r2SCAN on HSE06 geometries predicts that Ge on Si's site next to S on Si's site in diamond cubic Si (Fd-3m) (charge +1, spin 1/2, about C3v symmetry) has a spin population summed over all Ge atoms of 0.34 electrons, a spin population summed over all S atoms of 0.05 electrons and a spin population summed over all Si atoms of 0.61 electrons.

RPBE//r2SCAN+rVV10 predicts that the etch step (*O)SiF3 + HF(g) → *OH + SiF4(g) (HF breaking the last Si-O back bond, with a neighbouring group of the surface as the proton's relay; once the site has reacted with 2 HF) on amorphous SiO2 with a surface concentration of 1.4 free –OH sites/nm² (reacting Si initially has nearest neighbors F at 1.56, 1.57 and 1.58 Å and O at 1.59 Å and loses its bond to the one at 1.59 Å, 1.45 nm² cell) (remark: not checked against measurements; one patch of a glass that a learned potential made; one site of one small amorphous model; the surface is metastable, as it has a lower form) has a reactant adsorption energy (negative if bound) of -0.15 eV, an overall reaction energy (isolated reactants to isolated products) of -0.33 eV, a reaction energy before product desorption (relative to isolated reactants) of -0.15 eV and an E_des of the gaseous product of -0.18 eV.